First-principles data

[HSE] GaAlPSb(010) slab [Cm], 10.2 Å thick film: surface formation energy = 0.54 J m⁻²
[HSE] V3Al [P4/mmm], (110) surface, 8.6 Å film (remark: doubtful: it includes the strain energy of another functional's geometry): surface formation energy = 2.60 J m⁻²
[optPBE-vdW] TiNbC(11-20) slab [R3m], 4.6 Å thick film (remark: doubtful: it includes the strain energy of another functional's geometry): surface formation energy = 2.98 J m⁻²
[GGA-PBEsol] Tl2PtCl6(111) slab [Fm-3m], 22.4 Å thick film: surface formation energy = 0.06 J m⁻²
[r²SCAN] CuAl4(110) slab [I4/mmm], 8.0 Å thick film: surface formation energy = 1.17 J m⁻²
[LDA+U] MgMn2F6(0001) slab [R-3], 10.1 Å thick film (remark: doubtful: it includes the strain energy of another functional's geometry): surface formation energy = 0.22 J m⁻²
[vdW-DF] CsBaIrH6(110) slab [F-43m], 11.7 Å thick film: surface formation energy = 0.32 J m⁻²
[r²SCAN] V4Mo5(110) slab [I4/mmm], 12.9 Å thick film: surface formation energy = 2.85 J m⁻²
[HISS] ScVSb [Pnma], (001) surface, 12.6 Å film (remark: doubtful: it includes the strain energy of another functional's geometry): surface formation energy = 1.76 J m⁻²
[vdW-DF3-opt1] Nb6VPt(100) slab [I4/mmm], 11.4 Å thick film (remark: doubtful: it includes the strain energy of another functional's geometry): surface formation energy = 2.44 J m⁻²
[PET-OMat-S (machine-learned potential)] Lu2Au2In(100) slab [P4/mbm], 3.9 Å thick film: surface formation energy = 1.11 J m⁻²
[r²SCAN] Zr2Pd3NiAl2(11-20) slab [P3m1], 8.4 Å thick film: surface formation energy = 1.87 J m⁻²
[GGA-PBEsol] CaNi2In2(100) slab [I4/mmm], 4.3 Å thick film: surface formation energy = 1.01 J m⁻²
[LDA] Hf2CuSi4(001) slab [Cmcm], 7.3 Å thick film (remark: doubtful: it includes the strain energy of another functional's geometry): surface formation energy = 2.22 J m⁻²
[r2SCAN+SOC] WIr3(001) slab [Pmmn], 9.6 Å thick film (remark: doubtful: it includes the strain energy of another functional's geometry): surface formation energy = 2.98 J m⁻²
[EAM (force field)] Mg4AgCu(100) slab [I422], 6.5 Å thick film: surface formation energy = 0.57 J m⁻²